Computed values

r2SCAN+rVV10 predicts that Y₈As₃PSe₃ in R3̄m has a volume of 25.1 Å³/atom. r2SCAN+rVV10 predicts that CuClF₁₀ in P2₁/c has a magnetic moment per atom of 0.00 Bohr magnetons per atom. r2SCAN predicts that TiCoRhIr in Pmmm has a resistivity × MFP, worst axis of 23.1 ×10⁻¹⁶ Ω m². r2SCAN predicts that Mg₈Pd in I4/mmm has an average Bader charge of Pd of -4.57 e. r2SCAN+rVV10 predicts that HoYSe₂Br₂ in Pmm2 has a volume of 30.3 Å³/atom. r2SCAN predicts that MgRuSn in Imma has a N(EF) including spin-orbit coupling of 0.41 per eV per atom. r2SCAN+U+rVV10 predicts that Rb₃Mn₂SnCl₉ in P3̄m1 has a me* of 0.88 m₀. r2SCAN+U predicts that Cs₂BiCu₃F₁₂ in R3̄m has a Cu spin moment magnitude (with SOC) of 0.81 μ_B. r2SCAN+U+rVV10 gives Tl2CrBr4 in I4/mmm a Tl 6s partial density of states at the Fermi level per eV per Tl atom of 0.002, a Tl 6p partial density of states at the Fermi level per eV per Tl atom of 0.010, a Cr 3d partial density of states at the Fermi level per eV per Cr atom of 0.47 and a Br 4p partial density of states at the Fermi level per eV per Br atom of 0.048. r2SCAN predicts that La2RhAuZn in P21/m has a La 5d PDOS per atom integrated over occupied states of 2.2, a band center ε_5d − EF of occupied La states of -2.31 eV, a La 4f PDOS per atom integrated over occupied states of 0.2, a band center ε_4f − EF of occupied La states of -2.03 eV, a Rh 4d PDOS per atom integrated over occupied states of 8.3 and a band center ε_4d − EF of occupied Rh states of -2.64 eV. r2SCAN predicts that Ni₂Pd₄Cu₃ in C2/m has a saturation magnetisation μ_0M_s of 0.20 T and a spin polarization P at the Fermi energy of -52 %. r2SCAN+rVV10 predicts that YSb₃ in Pmm2 has a mean imaginary part of the interband dielectric function from 800 to 2500 nm of 39. r2SCAN+rVV10 predicts that C₁₀H₁₀Cl₄OTi₂ in P2₁/c has an electron effective mass at 2° from the a axis of 4.5 m₀ and an electron effective mass along b of 28 m₀. r2SCAN gives La₂WO₆ in Pbca a me*[100] of 0.82 m₀, an effective electron mass in the c direction of 12 m₀ and an electron effective mass along b of 18 m₀. r2SCAN predicts that Ba₂Rh₂Ga₃ in C2/m has a C_abs/V of a small sphere in water (400–700 nm) of 19 μm²/μm³ and a C_abs/V of a small sphere in water (700–1350 nm) of 6.7 μm²/μm³. r2SCAN+rVV10 gives Cr₂ZrTe₄ in C2/m (remark: metallic, and in good metals electrons carry most of the heat) a Pugh's ductility index (B/G) of 1.71, a vl of 3.95 km s⁻¹, a transverse elastic wave velocity vt of 2.26 km s⁻¹, a mean sound speed of 2.51 km s⁻¹, a Debye temperature of 252 K and a minimal lattice thermal conductivity (k_min) of 0.53 W/(m K). r2SCAN gives Zr4Ru7Ge6 in Im-3m a modulus of elasticity in shear of 116 GPa, a Young's modulus (Y) of 291 GPa, a Poisson coefficient of 0.26, a density of 9.30 g/cm3, a bulk modulus (K) of 202 GPa and an elastic anisotropy (universal index) of 0.00. r2SCAN+rVV10 predicts that germanium ditelluride (GeTe₂) in C2/c has a N(EF) including spin-orbit coupling of 0.09 per eV per atom. r2SCAN+rVV10 predicts that Cs₃AsO₃S in P2₁/m has a K0 of 27 GPa. r2SCAN gives ScZrIrAg in F4̄3m a N(EF) including spin-orbit coupling of 0.79 per eV per atom. r2SCAN predicts that Ti₄CuGaN₂ in P6̄m2 has a copper electric field gradient (Vzz) of -6.71 ×10²¹ V/m², a ηQ(Cu) of 0.00, a Cu quadrupolar coupling magnitude of 35.7 MHz, a highest Cu NQR frequency of 17.8 MHz, a gallium electric field gradient (Vzz) of -14.4 ×10²¹ V/m² and a ηQ(Ga) of 0.00. r2SCAN+U gives Na₃FeB₄O₉ in P2₁/m a closest B–O contact distance of 1.37 Å, a closest Fe–O contact distance of 1.86 Å and a closest Na–O contact distance of 2.19 Å. r2SCAN predicts that MgZn3O4 in Cm has an avg. Bader vol. (Mg) of 5.0 Å³, an avg. Bader vol. (Zn) of 10.6 Å³ and an avg. Bader vol. (O) of 14.4 Å³. r2SCAN gives RbCdGaF₆ in Imma a splitting of the top two valence bands of 0.30 eV.